DFT results

Formula & Space group & System & Functional & Remark & Result \\
\hline
CdCrPt2 & P4/mmm & - & DFT (r2SCAN) & - & electronic DOS in a window of about ±0.4 eV centered on the Fermi energy 0.674 states/eV per atom; Hill shear modulus 66.94 GPa; Hill-averaged Young's modulus 177.5 GPa; largest single-site spin moment (m_max) 3.007 μB; Poisson's ratio (Voigt–Reuss–Hill average) 0.326; speed of sound (longitudinal, polycrystalline) 4.201 km s⁻¹ \\
Si5C & P2/m & -2.25% biaxial strain in the (001) plane & DFT (PBEsol) & - & electronic DOS in a window of about ±0.4 eV centered on the Fermi energy 0.153 states/eV per atom \\
PtS8SnV2 & P2/m & - & rVV10 & - & electronic DOS in a window of about ±0.4 eV centered on the Fermi energy 0.535 states/eV per atom; degree of spin polarisation around E_F 57.44 %; Hill shear modulus 24.45 GPa; Hill-averaged Young's modulus 62.35 GPa; largest single-site spin moment (m_max) 1.121 μB; Poisson's ratio (Voigt–Reuss–Hill average) 0.275 \\
AuPd12Sn3 & P4/mmm & -2% uniaxial strain along [001] & DFT (PBEsol) & - & electronic DOS in a window of about ±0.4 eV centered on the Fermi energy 0.709 states/eV per atom; strain energy 1.803 meV atom⁻¹; longitudinal stress in uniaxial tension (+) or compression (−) -1.761 GPa \\
As3Mg2Ni10P & C2 & +3% biaxial strain in the (010) plane, other dimensions held & HSEsol & - & electronic DOS in a window of about ±0.4 eV centered on the Fermi energy 0.393 states/eV per atom; strain energy 23.54 meV atom⁻¹; mean in-plane normal stress in the tension-positive convention 9.296 GPa \\
HfTiTl4Al6 & Pmm2 & - & hybrid DFT (HSE06) & - & electronic DOS in a window of about ±0.4 eV centered on the Fermi energy 0.361 states/eV per atom \\
SeTeZr & P-3m1 & - & r2SCAN+rVV10 & - & electronic DOS in a window of about ±0.4 eV centered on the Fermi energy 0.232 states/eV per atom \\
BiPPt16 & C2/m & - & DFT (LDA) & - & electronic DOS in a window of about ±0.4 eV centered on the Fermi energy 0.951 states/eV per atom \\
AsGa3N5Sb3 & P3m1 & -0.5% biaxial strain in the (0001) plane & r2SCAN+D3(BJ) & - & electronic DOS in a window of about ±0.4 eV centered on the Fermi energy 0.206 states/eV per atom; strain energy 0.894 meV atom⁻¹; mean in-plane normal stress in the tension-positive convention -1.395 GPa \\
AuCsTe3U & Cmcm & - & TM & - & electronic DOS in a window of about ±0.4 eV centered on the Fermi energy 0.495 states/eV per atom; degree of spin polarisation around E_F 97.00 %; largest single-site spin moment (m_max) 2.173 μB \\
InSb3Sn2 & Cm & - & DFT (PBEsol) & - & electronic DOS in a window of about ±0.4 eV centered on the Fermi energy 0.337 states/eV per atom \\
4Hb-TaSe2 & P63/mmc & -1.6% uniaxial strain along [11-20] & r2SCAN+D3(BJ) & - & electronic DOS in a window of about ±0.4 eV centered on the Fermi energy 0.523 states/eV per atom; strain energy 2.806 meV atom⁻¹; longitudinal stress in uniaxial tension (+) or compression (−) -2.443 GPa \\
NbTaTe8VW & Cm & - & rVV10 & - & electronic DOS in a window of about ±0.4 eV centered on the Fermi energy 0.554 states/eV per atom; degree of spin polarisation around E_F -7.73 %; largest single-site spin moment (m_max) 1.219 μB \\
Pd8Ni3Pt & P1 & -1.6% uniaxial strain along [100] & DFT (PBEsol) & - & electronic DOS in a window of about ±0.4 eV centered on the Fermi energy 1.601 states/eV per atom; degree of spin polarisation around E_F -42.59 %; largest single-site spin moment (m_max) 0.936 μB; strain energy 1.619 meV atom⁻¹; longitudinal stress in uniaxial tension (+) or compression (−) -2.258 GPa \\
C3MoSiV & P3m1 & - & mBEEF & - & electronic DOS in a window of about ±0.4 eV centered on the Fermi energy 0.497 states/eV per atom; degree of spin polarisation around E_F 21.61 %; largest single-site spin moment (m_max) 0.732 μB \\
CrPt9Au2 & P4/mmm & - & MS1 & - & electronic DOS in a window of about ±0.4 eV centered on the Fermi energy 0.994 states/eV per atom; degree of spin polarisation around E_F 10.64 %; largest single-site spin moment (m_max) 2.685 μB \\
hexagonal Laves phase Co3GeMn2 & P6_3/mmc & - & WC & - & electronic DOS in a window of about ±0.4 eV centered on the Fermi energy 1.079 states/eV per atom; degree of spin polarisation around E_F -48.82 %; largest single-site spin moment (m_max) 3.412 μB \\
Co4PdPt & Cm & spins ferromagnetic & DFT (PBEsol) & - & electronic DOS in a window of about ±0.4 eV centered on the Fermi energy 1.067 states/eV per atom; degree of spin polarisation around E_F -63.90 %; largest single-site spin moment (m_max) 1.841 μB \\
Mn2Fe2Al7 & C2/m & - & DFT (r2SCAN) & - & electronic DOS in a window of about ±0.4 eV centered on the Fermi energy 0.449 states/eV per atom; degree of spin polarisation around E_F -34.84 %; largest single-site spin moment (m_max) 2.635 μB \\
MoNbSe4 & P-3m1 & - & r2SCAN-L & - & electronic DOS in a window of about ±0.4 eV centered on the Fermi energy 0.401 states/eV per atom \\
CaLa3Pd2Si2 & P1 & - & DFT (PBEsol) & - & electronic DOS in a window of about ±0.4 eV centered on the Fermi energy 0.807 states/eV per atom \\
CaCu2O3 & Pmmn & +3% uniaxial strain along [100] & hybrid DFT (HSE06) & - & electronic DOS in a window of about ±0.4 eV centered on the Fermi energy 0.205 states/eV per atom; strain energy 5.367 meV atom⁻¹; longitudinal stress in uniaxial tension (+) or compression (−) 4.612 GPa \\
Mo9Ta2Ti & Immm & - & hybrid DFT (HSE06) & - & electronic DOS in a window of about ±0.4 eV centered on the Fermi energy 0.438 states/eV per atom \\
V3MnGa2C2 & P-3m1 & P-3m1 order with 0% unlike pairs & optPBE-vdW & - & electronic DOS in a window of about ±0.4 eV centered on the Fermi energy 0.579 states/eV per atom; degree of spin polarisation around E_F -6.88 %; largest single-site spin moment (m_max) 2.275 μB \\
Cu2PbSeTe2 & Cmc2_1 & - & DFT (PBEsol) & - & electronic DOS in a window of about ±0.4 eV centered on the Fermi energy 0.633 states/eV per atom \\
Al5Co2Ir2Ni & P1 & P1 order & r2SCAN+rVV10 & doubtful: a missing or small moment may come from starting with too little spin, or none & electronic DOS in a window of about ±0.4 eV centered on the Fermi energy 0.387 states/eV per atom \\
TaTiW2 & P42/mmc & - & DFT (LDA) & - & electronic DOS in a window of about ±0.4 eV centered on the Fermi energy 1.159 states/eV per atom \\
Al3FeZr2 & R-3m & spins parallel & DFT (LDA) & - & electronic DOS in a window of about ±0.4 eV centered on the Fermi energy 0.983 states/eV per atom; degree of spin polarisation around E_F -8.89 %; largest single-site spin moment (m_max) 1.160 μB \\
AlCo2Mo & Fm-3m & spins up-down-up-down & DFT (PBEsol) & doubtful & electronic DOS in a window of about ±0.4 eV centered on the Fermi energy 1.107 states/eV per atom \\
Hf5S6Te4 & P3m1 & +1.5% biaxial strain in the (0001) plane & rev-vdW-DF2 & - & electronic DOS in a window of about ±0.4 eV centered on the Fermi energy 0.266 states/eV per atom; strain energy 3.644 meV atom⁻¹; mean in-plane normal stress in the tension-positive convention 1.730 GPa \\
CoFeGe4Y2 & P1 & - & r2SCAN+rVV10 & - & electronic DOS in a window of about ±0.4 eV centered on the Fermi energy 0.513 states/eV per atom \\
La5Pb3Zn & P6_3/mcm & +1.6% biaxial strain in the (0001) plane, other dimensions held & DFT (PBEsol) & - & electronic DOS in a window of about ±0.4 eV centered on the Fermi energy 1.143 states/eV per atom; strain energy 6.639 meV atom⁻¹; mean in-plane normal stress in the tension-positive convention 2.114 GPa \\